At the r2SCAN+U ΔSCF, scaled to measurement level, Gd2Si2O7 (P-1) shows an estimated position of the lowest-energy 4f–5d absorption of trivalent cerium of 3.64 eV.